At the r²SCAN level, stannite copper cadmium tin sulphide in I-42m (-1.2% uniaxial strain along [001]) shows a mean transverse strain of 0.470 %. According to r²SCAN, In in I4/mmm (+0.8% uniaxial strain along [110]) has a mean transverse strain of -0.240 %. At the r2SCAN+D3(BJ) level, ZrTi2Se6 in P-3m1 (-1.2% uniaxial strain along [1-100]) shows a mean transverse strain of 0.272 %. According to HSE06+D3, CaClI in C2/m (+3% uniaxial strain along [001]) has a mean transverse strain of -0.641 %. At the HSE06 level, Al7As2Sb5 in R3m (+2% uniaxial strain along [11-20]) shows a mean transverse strain of -0.483 %. According to r²SCAN, argutite (germanium oxide) (+1% uniaxial strain along [001]) has a mean transverse strain of -0.335 %. According to r²SCAN, rocksaline MgMoN2 (-1% uniaxial strain along [0001]) has a mean transverse strain of 0.123 %. At the HSE06 level, ordered Cd0.25Hg0.25Zn0.5S in R3m (-3% uniaxial strain along [11-20]) shows a mean transverse strain of 0.939 %. According to r²SCAN, Ta2Si3C5 in P3m1 (-1.5% uniaxial strain along [0001]) has a mean transverse strain of 0.312 %. At the HSE06 level, BeHg3TeS3 in R3m (-0.8% uniaxial strain along [1-100]) shows a mean transverse strain of 0.254 %. At the PBEsol level, LaCoNiAs2 in I-4m2 (-1% uniaxial strain along [001]) shows a mean transverse strain of 0.326 %. According to HSE06, MgBe5S2Te4 in P3m1 (-3% uniaxial strain along [0001]) has a mean transverse strain of 0.663 %.